First-principles data

Q: What does r2SCAN give for a P atom occupying a N lattice site (P_{N}) (next to 1 Hf and 5 Ti) in tetragonal TiHfCN in P4mm (1 in 8) (remark: doubtful)?
A: The substitution energy E_sub is 3.0 eV.

Task: estimate the PBEsol result for a Zn atom occupying a Mg lattice site (Zn_{Mg}) (site 1 of 4) in hexagonal intermetallic LiMg7 in P-6m2 (1 in 28).
Answer: unit-cell parameter a 3.166 Å, lattice parameter c 20.01 Å, ⟨d⟩ from the doped site to its 12 NNs 3.096 Å and per-atom volume change ΔV/V_0 -1.615 %

Task: estimate the PBE+D3(BJ) result for a neutral Sn antisite on the Pt site (Sn_{Pt}) in trigonal SnPtS2Se2 in P3m1 (24-atom cell, from the pure elements).
Answer: energy of formation -0.4 eV

Q: What does SevenNet-l3i5 (machine-learned potential) give for the (110) surface of TiRuNiAl in P4mm (8.6 Å film)?
A: The γ_surf is 1.6 J/m².

Q: What does AM05 give for a Ru atom occupying a Mn lattice site (Ru_{Mn}) (site 1 of 2) in triclinic magnesium manganese oxide (MgMn4O6) in P-1 (1 in 12)?
A: The total spin magnetic moment of the cell is 1 μB and the maximum site-projected spin moment is 4.240 μB.

Task: estimate the PET-OMat-S (machine-learned potential) result for the (101) surface of NiGa2Se4 in I-42m (14.8 Å film).
Answer: γ_surf 0.4 J/m²

Task: estimate the BLYP result for a neutral Co antisite on the Ge site (Co_{Ge}) in rhombohedral ordered CoGe0.25Si0.75 in R3 (32-atom cell) (remark: doubtful: the moment doesn't fit the electron count, so bands are partly filled on this k-mesh).
Answer: total spin magnetic moment of the cell 4.417 μB and maximum site-projected spin moment 1.685 μB

Task: estimate the PBE result for the orthorhombic intermetallic CoFe (010) surface in Cmmm (12.1 Å film).
Answer: mean nearest-neighbour distance 2.429 Å, distance between the top and bottom atomic planes of the slab 10.20 Å and closest atom–atom distance 2.382 Å

Task: estimate the PBE result for orthorhombic cobalt nickel arsenide (CoNiAs2) in Pnnm.
Answer: DOS within ~0.2 eV of E_F 0.704 states/eV per atom

Task: estimate the PBEsol result for an Al atom occupying a Ge lattice site (Al_{Ge}) (next to 1 Ge and 3 Sn) in trigonal ordered Ge0.75Sn0.25 in P3m1 (1 in 27).
Answer: unit-cell parameter a 4.145 Å, lattice parameter c 6.909 Å, ⟨d⟩ from the doped site to its 4 NNs 2.564 Å and per-atom volume change ΔV/V_0 0.103 %

Task: estimate the PBEsol result for a two-dimensional structure of tungsten vanadium selenide (WVSe4).
Answer: mean nearest-neighbour distance 2.485 Å, thickness t measured between outermost atomic centres 3.261 Å, unit-cell parameter a 3.262 Å, b-axis length 5.689 Å and mean interatomic distance between selenium and its 3 nearest neighbouring atoms 2.496 Å

Task: estimate the optB88-vdW result for an In atom occupying a Zr lattice site (In_{Zr}) in monoclinic ordered Hf0.5Zr0.5Se1.5Te0.5 in Pm (1 in 4) (remark: doubtful).
Answer: DOS within ~0.4 eV of E_F 0.191 states/eV per atom

Q: What does r2SCAN+D4 give for the (111) surface of α′-Ag3In in Pm-3m (7.3 Å film)?
A: The calculated band gap is 0.0 eV.

Task: estimate the r2SCAN result for the rhombohedral intermetallic Li3Ga2 (0001) surface in R-3m (13.8 Å film).
Answer: DOS within ~0.2 eV of E_F 0.385 states/eV per atom

Task: estimate the PBEsol result for the (100) surface of ThGeTe in I4/mmm (8.3 Å film) (remark: doubtful: the cells may differ in a second way, such as a distortion that only some of them made, so their differences needn't come from the stated change).
Answer: γ_surf 1.1 J/m²

Q: What does EAM (force field) give for cubic intermetallic FeMo in Pm-3m?
A: The atomic volume is 14 Å^3/atom.

Task: estimate the PBE result for Cd substituting for In (next to 1 As and 3 P) in In2AlPAs2 in P3m1 (1 in 8).
Answer: substitution energy E_sub 0.8 eV

Task: estimate the PBEsol result for the trigonal ordered Mg0.25Zn0.75O (11-20) surface in P3m1 (4.9 Å film).
Answer: mean nearest-neighbour distance 1.899 Å, distance between the top and bottom atomic planes of the slab 3.290 Å and closest atom–atom distance 1.854 Å

Task: estimate the r2SCAN result for a neutral Mo vacancy in MoB2 in P63/mmc (48-atom cell, B-rich).
Answer: energy of formation 1.9 eV

Q: What does HSE06 give for the (100) surface of orthorhombic indium gallium aluminum arsenide (InGaAlAs3) in Imm2 (8.3 Å film)?
A: The valence band maximum below the vacuum level is 5.4 eV.

Q: What does optB88-vdW give for Na2NiAlF7 weberite?
A: The net magnetization is 0.2 μB per atom.
Measurements on it find a saturation moment per atom of 0.0136 μB (spontaneous moment, extrapolated to 0 K, magnetisation).

Task: estimate the GLLB-SC result for a two-dimensional structure of monoclinic SbBr3 (antimony tribromide) in C2/m (2 layers).
Answer: calculated band gap 3.8 eV

Q: What does PBE give for a Mg atom occupying a Sr lattice site (Mg_{Sr}) in tausonite (strontium titanate) (1 in 8)?
A: The calculated width of the largest electronic gap close to E_F is 1.874 eV and the calculated occupied-unoccupied gap is 1.874 eV.
Experimentally, undoped SrTiO3 (cubic perovskite, Pm-3m) has a band gap of 3.2 eV.

Q: What does r2SCAN give for Ti substituting for Cr in CuCr2Se4 in I41/amd (1 in 8) (remark: doubtful: it includes the strain energy of another functional's geometry)?
A: The substitution energy E_sub is -1.5 eV.